tetragonal Cu₂CoBr₄ (space group I4̄2m, No. 121), (101) slab, film 4.9 angstroms in thickness | HISS | VBM depth below vacuum: 7.11 eV
trigonal Ba₅Ta₄O₁₅ (space group P3̄m1, No. 164) | r2SCAN+D3(BJ) | formation energy per atom: -3.35 eV per atom
rhombohedral CaSc₄NiO₈ (space group R3m, No. 160), Cl_O defect (next to 1 Ni and 3 Sc), substitution level 1/16 | RS-DDH | computed width of the largest electronic gap close to EF: 2.992 eV | computed gap between the highest occupied and lowest unoccupied levels: 2.992 eV | total magnetization of the cell: 3 μ_B | largest atomic spin magnetic moment: 1.728 μ_B
orthorhombic MgZnO₂ (space group Pmma, No. 51), Hg_Zn defect (site 1 of 2), substitution level 1/8 | optB86b-vdW (remark: doubtful: it includes the strain energy of another functional's geometry) | substitution energy: 3.59 eV
cubic Pd₂Si (space group Fm3̄m, No. 225), Al_Si defect, substitution level 1/8 | r²SCAN | electronic density of states near the Fermi level (within about 0.4 eV): 0.414 states/eV per atom
calcite CaCO₃ (space group R3̄c, No. 167) | HSE | computed width of the largest electronic gap close to EF: 7.122 eV | computed gap between the highest occupied and lowest unoccupied levels: 7.122 eV
trigonal LuPdAl (space group P31m, No. 157), Au_Pd defect (6-fold site), substitution level 1/9 | HSE | substitution energy: 0.69 eV
AgCuAlInTe4 (space group I-4) | rSCAN (remark: doubtful: it includes the strain energy of another functional's geometry) | formation energy per atom: -0.39 eV per atom
tetragonal In₃Al₂Sb₅ (space group I4̄m2, No. 119), (100) slab, film 4.5 angstroms in thickness | r²SCAN | computed direct band gap: 1.325 eV
tetragonal MnNiP (space group P4/nmm, No. 129) | r²SCAN | electronic density of states near the Fermi level (within about 0.2 eV): 0.559 states/eV per atom | near-EF spin polarization: 23.36 % | largest atomic spin magnetic moment: 3.748 μ_B
AlB3As4 (space group R3m), (11-20) surface, 3.5 Å film | SG4 | computed direct band gap: 1.581 eV
cubic SnC₇ (space group P4̄3m, No. 215) | r2SCAN+rVV10 (remark: doubtful: it includes the strain energy of another functional's geometry) | formation energy per atom: 1.34 eV per atom
tetragonal HfZr₂NbN₄ (space group P4/mmm, No. 123), Ti_Zr defect, substitution level 1/8 | optB88-vdW (remark: doubtful: it includes the strain energy of another functional's geometry) | substitution energy: 0.17 eV
Al4Ti2C5 (space group R-3m), neutral C vacancy (next to 3 Al and 3 Ti), 33-atom cell | r²SCAN | electronic density of states near the Fermi level (within about 0.4 eV): 0.190 states/eV per atom
hexagonal YPd₃Al₂ (space group P6₃/mmc, No. 194), neutral V_Al defect, simulation box of 36 atoms | GGA-PBEsol | electronic density of states near the Fermi level (within about 0.4 eV): 0.452 states/eV per atom
trigonal ZrVI₆ (space group P3̄1m, No. 162), Br_I defect, substitution level 1/18 | B1WC (remark: not the ground state) | computed width of the largest electronic gap close to EF: 1.436 eV | computed gap between the highest occupied and lowest unoccupied levels: 1.436 eV | total magnetization of the cell: 9 μ_B | largest atomic spin magnetic moment: 2.533 μ_B
triclinic MgMnVP₂O₈F₂ (space group P1̄, No. 2), neutral Va_O defect (site 3 of 4), simulation box of 30 atoms | HSE (remark: doubtful) | computed width of the largest electronic gap close to EF: 0.652 eV
monoclinic In₄S₃Se₃ (space group C2, No. 5) | r²SCAN | formation energy per atom: -0.70 eV per atom
V4AlSe8 (space group F-43m), (001) surface, 15.1 Å film | HSE (remark: doubtful: the cells may be in different spin or electronic states, so their differences needn't come from the stated change) | largest atomic spin magnetic moment: 2.042 μ_B
Mg5HfAu6 (space group C2/m), (100) surface, 20.9 Å film | HISS (remark: doubtful: it includes the strain energy of another functional's geometry) | γ_surf: 0.89 J m⁻²
orthorhombic Ca₂GeP₂ (space group Cmc2₁, No. 36), (100) slab, film 3.8 angstroms in thickness | r²SCAN | VBM depth below vacuum: 2.97 eV
In2Si2O7 (space group C2/m), Pt substituting for In, 1 in 6 | LDA | computed gap between the highest occupied and lowest unoccupied levels: 0.496 eV
orthorhombic La₃NiSi₃ (space group Imm2, No. 44) | r2SCAN+rVV10 | electronic density of states near the Fermi level (within about 0.2 eV): 0.734 states/eV per atom
trigonal Ti₂CrN₃ (space group P3̄m1, No. 164), neutral V_Cr defect, simulation box of 48 atoms | PBEsol+DMFT | long-time d-shell moment in the paramagnet (maximum over sites): 2.323 μ_B | max. instantaneous d moment: 2.703 μ_B
trigonal In₃Al₃P₄As₂ (space group P3m1, No. 156), neutral V_P defect (site 3 of 4), simulation box of 36 atoms | r²SCAN | mean outward displacement of first-shell atoms from the defect site: -0.154 Å | max. displacement of host atoms: 0.887 Å
tetragonal Sc₂FeAg (space group P4/mmm, No. 123), (110) slab, film 4.4 angstroms in thickness | rMS-RPBEl (remark: doubtful) | computed bandgap: 0.00 eV
monoclinic Rb₂Li₄Ac₂Bi₃Sb (space group Cm, No. 8) | GGA-PBEsol (remark: doubtful) | effective mass of electrons: 0.53 mₑ
tetragonal BaPdGa₆ (space group P4/mmm, No. 123) | GGA-PBEsol | electronic density of states near the Fermi level (within about 0.4 eV): 0.316 states/eV per atom
tetragonal TiCo₂Ni₃Al₄ (space group P4mm, No. 99), Ge_Al defect (site 3 of 4), substitution level 1/16 | r²SCAN | unit-cell parameter a: 2.824 Å | lattice parameter c: 14.88 Å | average distance from the impurity site to the 8 nearest atoms: 2.454 Å | volume change per atom: 0.095 %
tetragonal NiAgCu₂ (space group I4/mmm, No. 139), (100) slab, film 9.3 angstroms in thickness | WC (remark: doubtful: it includes the strain energy of another functional's geometry) | γ_surf: 1.89 J m⁻²
monoclinic Ba₃ZnNi₂O₆ (space group C2, No. 5) | PET-OMat-S+D3(BJ) (machine-learned potential) | K0: 84 GPa
CdSn2Te3 (space group I4/mmm), (100) surface, 4.4 Å film | r²SCAN | VBM depth below vacuum: 5.10 eV